We ran r²SCAN+rVV10 on triclinic C<sub>8</sub>H<sub>12</sub>N<sub>6</sub>O<sub>3</sub> in P-1 and found that its hole mass (at 9° from [01−1]) is 6.4 m_e and its hole mass (at 12° from a) is 18 m_e.
When K2GaNpCl6 in R3 is calculated with r²SCAN+rVV10, the hole mass (in the ab plane) is 17 m_e and the hole mass (along c) is 45 m_e.